Calculated properties

Formula, System, Method, Net spin moment of the cell [μB], Largest spin moment on one atom [μB]
triclinic TaBiO4, "Ni substitutional on Bi (Ni_{Bi}) (site 2 of 2), Ni doping level: 25%", r2SCAN+rVV10, 1, 0.790